Computed values

| Compound | Symmetry | System | Method | Remark | Result | expt. |
|---|---|---|---|---|---|---|
| Al3NiPd | P3m1 | neutral Al vacancy (next to 6 Al, 3 Ni and 3 Pd), 30-atom cell, from the pure elements | MACE-MPA-0 (machine-learned potential) | - | formation energy E_f 2.21 eV | - |
| NiFeB | Fmmm | - | DFT-PBEsol | - | mean atomic volume 8.6 Å^3/atom | - |
| GeAsSe | Pnna | - | DFT-HSE06 | - | theoretical band gap 1.97 eV | - |
| β-silicon nitride | - | - | AM05 | - | theoretical largest Eg near the Fermi energy 4.208 eV; theoretical HOMO-LUMO gap 4.208 eV | Si3N4 (amorphous): band gap = 5.0 eV (approximate value) |
| ordered Sc0.5Al0.5N | Cm | - | optB86b-vdW | doubtful: it includes the strain energy of another functional's geometry | formation enthalpy -1.72 eV atom⁻¹ | - |
| potassium tetrachloroaurate (KAuCl4) | P21/c | Zn replacing Au (site 2 of 2), 1 in 4 | DFT-PBEsol | - | total spin moment per cell 1 Bohr magnetons; largest atomic spin magnetic moment 0.095 Bohr magnetons | - |
| HfTiO4 | Cm | N substituting for O (next to 1 Hf and 2 Ti), 12.5% N | DFT-PBE | - | total spin moment per cell 1 Bohr magnetons; largest atomic spin magnetic moment 0.598 Bohr magnetons | - |
| NiTeSe (11-20) | P3m1 | 3.7 Å film | DFT (LDA) | - | surface energy γ 0.67 J m-2 | - |
| GeSi4C5 | I-4 | Sb substituting for Ge, 1 in 4 | PBE+D3(BJ) | doubtful: it includes the strain energy of another functional's geometry | substitution energy E_sub 3.11 eV | - |
| SnTiS4 (1 1 0) | Imma | 7.5 Å film | DFT-HSE06 | - | E_vac − E_CBM 5.19 eV | - |
| Ti2ZrHfO8 | C222 | - | DFT-PBEsol | - | ρ 5.389 g cm⁻³; avg. NN distance rNN 1.979 Å; cell length a 5.491 Å; b-axis lattice constant 10.08 Å; lattice parameter c 5.492 Å; mean bond length at the Zr site for 6-fold coordination 2.071 Å | - |
| Sn2Ge2SSe3 | R3m | neutral antisite Sn on the S sublattice, 32-atom cell, from the pure elements | DFT (LDA) | doubtful: it includes the strain energy of another functional's geometry | formation energy E_f 2.16 eV | - |
| ordered Hg0.5Zn0.5Te | R3m | - | DFT-r2SCAN | - | mean atomic volume 31.9 Å^3/atom | - |
| ordered Bi2Se0.5Te2.5 | P2/m | 2D slab, 1 layer | DFT (LDA) | - | E_vac − E_CBM 4.74 eV | - |
| ordered Al0.75Ga0.25N | Pm-3m | Sn replacing Ga, 1 in 4 | DFT-r2SCAN | doubtful | total spin moment per cell 0.273 Bohr magnetons; largest atomic spin magnetic moment 0.058 Bohr magnetons | - |
| Bi2BaO4 | - | 2D slab | DFT-PBE | - | ionization potential (IP) 4.84 eV | - |